o-HfO₂ (space group Pca2₁, No. 29), titanium-aluminum pair (Ti(Hf)–Al(Hf)), charge 0, spin 1/2, about C1 symmetry, nucleus: Hf with 7 O at 2.05 to 2.29 Å, 3.57 Å from the atom with the most spin / r2SCAN on HSE06 geometries (remark: a lower, rearranged state exists; the electron may be partly the host's own; the isotropic part lacks core polarization) / isotropic component of the ¹⁷⁷Hf hyperfine tensor -9.33 MHz / ¹⁷⁷Hf dipolar HFC A_dip (A∥ = A_iso + 2A_dip) 0.34 MHz